DFT results

* SnBiSbTe4, sheet, +2% biaxial strain in its plane: HSE06@PBE electron affinity 4.4 eV
* In6Se5S, sheet, -1% uniaxial strain along a shortest lattice vector: r2SCAN+D3(BJ) electron affinity 4.2 eV